Calculated properties

Ba2LaCu2TaO8 (P4/mmm), In substituting for Cu, 1 in 4 by MACE-MPA-0 (machine-learned potential) => substitution energy -1.3 eV
Al$_2$O$_3$ (R3m), (11$\bar{2}$0) face, 4.5 Å film by DFT (r2SCAN) => electron affinity 3.1 eV; vs expt.: Al2O3 (phase not stated): electron affinity 1 eV
tetragonal GeO$_2$, (100) face, 8.9 Å film by revPBE+D3(BJ) => ionization energy 8.3 eV
InGa$_3$O$_6$ (Cm), neutral $\mathrm{Va_{O}}$ (site 3 of 6), 30-atom cell by DFT (PBE) => mean outward shift of the defect site's first shell of neighbours -0.031 Å, largest shift of a host atom 0.288 Å